Calculated properties

PET-MAD-S 1.6 (machine-learned potential) gives Ga substituting for Al in Sc2ZnAl2 (P4/mbm) (1 in 16) a substitutional energy of -0.46 eV.